## LiHgC12 (space group P6/mmm)
PBE results
a-axis lattice constant: 4.297 Å
density ρ: 3.011 g/cm^3
avg. NN distance r$_{NN}$: 1.705 Å

## BaSrZr2O6 (space group I-42m)
vdW-DF-cx results
calculated E$_g$: 3.50 eV

## cubic barium hexaboride (BaB$_6$) (space group Pm$\bar{3}$m)
MACE-MPA-0 (machine-learned potential) results
minimum optical phonon frequency ω$_{min}$ at the Γ point (imaginary modes negative): 186.4 cm⁻¹

## Sr5Cr2BiO10 (space group I4/mmm)
PBE+U results
a-axis lattice constant: 5.398 Å
unit cell dimension c: 17.94 Å

## monoclinic ordered Sn$_{0.5}$Si$_{0.5}$O$_2$ (space group Pc)
LDA results
B$_0$: 35 GPa

## monoclinic zinc diselenite (ZnSe$_2$O$_5$) (space group C2/c)
PBEsol results
density ρ: 4.762 g/cm^3
avg. NN distance r$_{NN}$: 1.762 Å
a-axis lattice constant: 7.950 Å
b: 10.66 Å
unit cell dimension c: 5.581 Å
angle between the a and c axes of the conventional cell: 116.6 degrees

## Sn4S3Se, sheet
HSE06 results
remark: doubtful
ionization potential: 4.56 eV

## NaCl-type strontium telluride
PBE results
static dielectric constant κ: 12.0

## In5AlP3As3 (space group P3m1), +3.6% shear strain between [11-20] and [1-100]
HSE06@PBE results
calculated E$_g$: 0.90 eV

## tetragonal Ca$_4$PBiO (space group I4mm)
MACE-MPA-0 (machine-learned potential) results
polycrystalline shear modulus in the Voigt-Reuss-Hill approximation: 32.81 GPa
aggregate Young's modulus Y (VRH): 79.65 GPa
second-order elastic constant C$_{11}$: 87.94 GPa
second-order elastic constant C$_{12}$: 32.87 GPa
second-order elastic constant C$_{13}$: 20.58 GPa
second-order elastic constant C$_{33}$: 93.74 GPa

## hexagonal In$_2$CO (space group P$\bar{6}$m2)
PBE results
electronic density of states near the Fermi level (within about 0.2 eV): 0.137 states/eV per atom

## tetragonal Ti$_2$CuZnSi$_4$ (space group P$\bar{4}$m2), constrained to the Hf$_2$CuZnSi$_4$ lattice
PBEsol results
avg. NN distance r$_{NN}$: 2.588 Å
average nearest-neighbor distance at the 12-coordinate Ti site: 2.820 Å